DFT results

HSE06 predicts that orthorhombic FrCsRhF₅ (Pmmm, orthorhombic) has an enthalpy of formation of -2.4 eV atom⁻¹.

r²SCAN predicts that tetragonal Ga₄BP₅ (I4̄m2, tetragonal) has an enthalpy of formation of -0.4 eV atom⁻¹.

LDA gives orthorhombic lanthanum tantalate (Cmc2₁, orthorhombic) an enthalpy of formation of -3.6 eV atom⁻¹.

optB88-vdW predicts that orthorhombic LaIrC₂ (Cmcm, orthorhombic) (remark: doubtful: it includes the strain energy of another functional's geometry) has an enthalpy of formation of -0.4 eV atom⁻¹.

rVV10 gives La5C (R-3m) an enthalpy of formation of 0.0 eV atom⁻¹.

r²SCAN gives monoclinic Mg₂Zn₂STe₂Se (Pm, monoclinic) an enthalpy of formation of -1.0 eV atom⁻¹.

r2SCAN+SOC gives tetragonal NbMoIr₂Al₄ (P4̄m2, tetragonal) an enthalpy of formation of -0.5 eV atom⁻¹.

GGA-PBEsol predicts that MnPtO3 (R-3) has an enthalpy of formation of -0.9 eV atom⁻¹.

LDA gives orthorhombic TaNbN₂ (Pmm2, orthorhombic) (remark: doubtful: it includes the strain energy of another functional's geometry) an enthalpy of formation of -1.8 eV atom⁻¹.

rVV10 predicts that trigonal WSn₂S₅Te (P3m1, trigonal) has an enthalpy of formation of -0.3 eV atom⁻¹.

GAM predicts that monoclinic Ga₂SeTe₂ (Cc, monoclinic) has an enthalpy of formation of -0.4 eV atom⁻¹.

PET-OMAD-S (machine-learned potential) predicts that tetragonal RuCu (P4/mmm, tetragonal) has an enthalpy of formation of 0.4 eV atom⁻¹.

r²SCAN gives tetragonal Nb₃Pd (P4/mmm, tetragonal) an enthalpy of formation of -0.1 eV atom⁻¹.

LDA gives cubic RbK₂P (Fm3̄m, cubic) an enthalpy of formation of -0.3 eV atom⁻¹.

SevenNet-0 (machine-learned potential) predicts that Hf2CoSn3 (Cmmm) has an enthalpy of formation of -0.1 eV atom⁻¹.

rev-vdW-DF2 gives triclinic PtTeCl₂ (P1̄, triclinic) (remark: doubtful) an enthalpy of formation of -0.5 eV atom⁻¹.

rVV10 gives monoclinic TaNbMo₁₀ (C2/m, monoclinic) (remark: doubtful: it includes the strain energy of another functional's geometry) an enthalpy of formation of -0.1 eV atom⁻¹.

vdW-DF2 predicts that Rh3CuGa2 (P-3m1) (remark: doubtful: it includes the strain energy of another functional's geometry) has an enthalpy of formation of -0.2 eV atom⁻¹.

MACE-MPA-0 (machine-learned potential) gives Ca2Ag3AuIn2 (P-4m2) an enthalpy of formation of -0.4 eV atom⁻¹.

r²SCAN predicts that IrRh3 (I4/mmm) has an enthalpy of formation of 0.0 eV atom⁻¹.

GGA-PBEsol gives rhombohedral Pt₅Ag₃ (R3̄m, rhombohedral) an enthalpy of formation of 0.0 eV atom⁻¹.

MS0 gives orthorhombic La₂Ga₃C (Imm2, orthorhombic) an enthalpy of formation of -0.3 eV atom⁻¹.

LDA predicts that rhombohedral Hf₂GaC (R3m, rhombohedral) has an enthalpy of formation of -0.8 eV atom⁻¹.

SCAN+rVV10 predicts that Cd2ZnS2Se (Imm2) has an enthalpy of formation of -0.8 eV atom⁻¹.